DFT results

| Crystal | System | Theory | Remark | Result |
|---|---|---|---|---|
| amorphous SiO2 with 2.1 OSiMe3 and 2.1 OH per nm² | C atom (in CH2O2; bonded to H and 2 O, and to C of the surface) of reacted HCOOH (turned into C2H5O2 (with CH3 from the slab, on Si)), adsorbed at a surface density of 0.69 × 10¹⁴ per cm² | HSE06 ΔSCF on r2SCAN+rVV10 geometries | not checked against measurements; one small patch, and a learned potential made the glass; the surface is metastable, as it has a lower form; other products may be lower | core-level C 1s binding-energy shift (relative to C bonded to H and 2 O in gaseous HCOOH) -3.19 eV |
| Ir(111)-(2×2)-O (θ = 1/4, fcc sites) | C atom (in C9H15Pt; bonded to 3 C and Pt) of the adsorbed product of the step Pt(MeCp)Me3 → C9H15Pt* + H* (Pt(MeCp)Me3 dissociates at a C-H bond of the ring's methyl), adsorbed at a surface density of 0.98 × 10¹⁴ per cm² | PBEsol ΔSCF on r2SCAN+rVV10 geometries | not checked against measurements; the product may have lower forms | core-level C 1s binding-energy shift (relative to C bonded to 3 C and Pt in gaseous Pt(MeCp)Me3, after adding the adsorbate-free surface's work function) -0.27 eV |